Calculated properties

1. SrCaMnO4 [I4mm, no. 107], V_Sr (q = 0), 28-atom supercell, referenced to the pure elements: TM (remark: doubtful: it includes the strain energy of another functional's geometry) E_form 8.60 eV
2. Sc2ZnAl2(100) surface [P4/mbm, no. 127], 9.8 Å thick: DFT-r2SCAN average nearest-neighbor distance ⟨dNN⟩ 2.695 angstrom, geometric slab thickness excluding atomic radii 8.801 angstrom, shortest interatomic contact 2.522 angstrom
3. dicobalt germanide, (100) film, approx. thickness 7 Å, Ni instead of the outermost Co: DFT-r2SCAN (remark: doubtful) workfunction 4.57 eV
4. TaAgS2 [P6_3/mmc, no. 194], V_Ta (q = 0), 32-atom supercell, referenced to the pure elements: DFT-r2SCAN E_form 4.58 eV
5. ordered In0.6Ga0.4As0.8Sb0.2(11-20) surface [R3m, no. 160], 6.4 Å thick: HISS ionisation energy 5.50 eV
6. CoFe(110) surface [Pm-3m, no. 221], 5.9 Å thick: DFT-PBEsol average nearest-neighbor distance ⟨dNN⟩ 2.387 angstrom, geometric slab thickness excluding atomic radii 3.990 angstrom, shortest interatomic contact 2.351 angstrom
7. Mo3ReS5Se3 [Cm, no. 8], V_S (q = 0) (site 1 of 5), cell size N_atoms = 24: r²SCAN+rVV10 (remark: doubtful: the cells may differ in a second way, such as a distortion that only some of them made, so their differences needn't come from the stated change) average DOS within approximately ±0.4 eV of the Fermi level 0.331 states/eV per atom
8. MgTl2SnS4 [I-42m, no. 121]: DD-r²SCANH calculated width of the largest electronic gap close to EF 1.946 eV, calculated occupied-unoccupied gap 1.946 eV
9. Ta2AlC MAX phase [P63/mmc], Cr substituting for Al, 1 in 8: DFT-r2SCAN (remark: doubtful) substitution energy E_sub 1.47 eV
10. RuAl2 [I4/mmm, no. 139], Pd_Al, doped with 25% palladium: PBEsol+DMFT largest persistent d-electron local moment in the paramagnet 0.159 μB, largest instantaneous d-shell magnetic moment 1.416 μB
11. Na2MnSnSe4 [P-4]: r²SCAN+rVV10 maximum local spin moment 4.402 μB
12. SrThBr6 [Pmma], sheet, 2 layers: r²SCAN+D3(BJ) electron affinity (EA) 4.13 eV